Simulation summary

With HSE06, we obtain for Fe2Pd3Ni7 (Cmmm) (remark: doubtful: it includes the strain energy of another functional's geometry) an enthalpy of formation of -0.19 eV atom⁻¹.

Calculations on Ti6BSb2 (P-62m) with TM (remark: doubtful: it includes the strain energy of another functional's geometry) yield an enthalpy of formation of -0.63 eV atom⁻¹.

Calculations on Au8Al (C2/m) with MACE-MPA-0 (machine-learned potential) yield an enthalpy of formation of -0.10 eV atom⁻¹.

With HSE06, we obtain for SrRh5P2 (Immm) an enthalpy of formation of -0.90 eV atom⁻¹.

Calculations on RbK3C4O4 (Amm2) with HSE06 yield an enthalpy of formation of -0.85 eV atom⁻¹.

Calculations on La7Ac (Fm-3m) with MACE-MPA-0 (machine-learned potential) yield an enthalpy of formation of 0.01 eV atom⁻¹.

With GGA-PBEsol, we obtain for ordered Cu2Zn0.5Cd0.5O4 (F-43m) an enthalpy of formation of -0.67 eV atom⁻¹.

With r²SCAN, we obtain for Y4N2Te3 (C2/m) an enthalpy of formation of -1.82 eV atom⁻¹.